Simulation summary

The recoil ejection of SiCl3 from the surface of clean Si(100)-p(2×2) buckled-dimer surface after addition of 8.5 Cl atoms per nm² (kick along the outward normal to the group SiCl3 as a whole, which has 1 Si-Si bond to the surface and whose Si lies 1.35 Å below the highest atom, 1.18 nm² cell at 0 K) was studied in r²SCAN (remark: Bader's method divides the host's own bonds unreliably), where its net Bader charge of the kicked silicon atom prior to recoil equals 2.02 e and its average QTAIM charge of the Si atoms directly bonded to it before the impulse equals 0.14 e.
Within r²SCAN, the recoil ejection of SiH2 from the surface of Si0.5Ge0.5(100)-(2×1), with one H on each dimer atom, then modified (added HCl: 1.6 per nm²) (kick along the outward normal to the group SiH2 as a whole, which has 1 Si-Si and 1 Si-Ge bonds to the surface and whose Si lies 1.87 Å below the highest atom, 1.22 nm² cell at 0 K) (remark: Bader's method divides the host's own bonds unreliably) is found to have a net Bader charge of the kicked silicon atom prior to recoil of 1.35 e, an average QTAIM charge of the Ge atoms directly bonded to it before the impulse of -0.14 e and an average QTAIM charge of the Si atoms directly bonded to it before the impulse of 0.09 e.